| Crystal | Symmetry | System | Functional | Remark | Log10 of the solubility in He atoms per host atom (100 °C) | Log10 of the solubility in He atoms per host atom (400 °C) | Log10 of the solubility in He atoms per host atom (800 °C) |
|---|---|---|---|---|---|---|---|
| Pd | Fm-3m, cubic | He bound to a monovacancy, vacancies in equilibrium, under 1 bar of He, if no compound forms | r2SCAN | not checked against measurements; run without spin, though r2SCAN would give the crystal moments | -36.9 | -23.1 | -16.6 |